DFT results

r2SCAN+rVV10 gives the reaction SiH2I2(g) → SiH2I* + I* (dissociative adsorption; the two halves go to facing atoms of two dimer rows) at whichever two nearby dimer atoms give the lowest path (bare Ge and bare Ge) on clean Ge(001)-2×1 (2.56 nm² cell) a zero-point correction to the adsorption energy before reaction of 0.00 eV and a zero-point correction to the reaction energy (from the separated reactants to the product) of 0.01 eV.

r2SCAN+rVV10 gives the reaction O-H* + Sn(dmamp)2 → O-Sn(dmamp)* + Hdmamp (first ligand exchange; dmamp = 1-dimethylamino-2-methyl-2-propoxo) on hydroxylated rutile SnO₂(110) with 4.7 terminal OH and 4.7 bridging OH per nm² (1.29 nm² surface cell) (remark: sensitive to the slab's thickness) a zero-point correction to the adsorption energy before reaction of 0.02 eV and a zero-point correction to the reaction energy (from the separated reactants to the separated products) of 0.01 eV.

r2SCAN+rVV10 gives the etch step (*Si)2(*SiH)Si• + PF5(g) → (*Si)2(*SiH)SiF + PF4(g) (the dangling bond taking F from PF5) on hydrogen-passivated Si(100)-2×1 surface with one hydrogen atom on each dimer atom (1.18 nm² surface cell) a zero-point correction to the adsorption energy before reaction of -0.01 eV.

r2SCAN+rVV10 predicts that the reaction H2(g) + Cl* → H* + HCl(g) (exchange with a surface group; the molecule's H atom bonds to the surface group's Cl atom, and the rest of the molecule stays on the surface) at a surface In atom on otherwise bare InN(112̄0) (H on an adjacent N, 1.40 nm² surface cell) has a zero-point correction to the adsorption energy before reaction of 0.09 eV and a zero-point correction to the reaction energy (from the separated reactants to the separated products) of 0.04 eV.

r2SCAN+rVV10 gives the ligand transfer O* + PF5 → O-PF4* + F*, which hands F to a top Mo atom (originally bonded to 6 O) on clean α-MoO₃(010) (1.29 nm² surface cell) (remark: the slab may be too thin) a zero-point correction to the adsorption energy before reaction of 0.02 eV.

r2SCAN+rVV10 gives the ligand transfer Cl* + Sn(acac)2 → acac* + SnCl(acac), which hands acac to a top Cu atom (originally bonded to 4 Cl) on CuCl2(001) (1.67 nm² cell) (remark: a lower magnetic state may exist; its electronic state is in doubt; the gas is oxidised by the surface as it binds) a zero-point correction to the adsorption energy before reaction of 0.01 eV.

r2SCAN+rVV10 predicts that the ligand transfer O* + SF4 → O-SF3* + F*, which hands F to a top Ti atom (originally bonded to 5 O) on clean (110) facet of rutile-structured TiO₂ (1.15 nm² surface cell) (remark: sensitive to the slab's thickness) has a zero-point correction to the adsorption energy before reaction of 0.03 eV and a zero-point correction to the reaction energy (from the separated reactants to the product) of 0.01 eV.